DFT results

Q: What does r2SCAN give for the Si_Cu-C_i pair in copper dialuminide in #140 (θ structure, 96-site cell, d = 5.62 Å, no host atom neighbouring both, C with 4 Al neighbours)?
A: The minimum C-Al distance is 1.96 Å.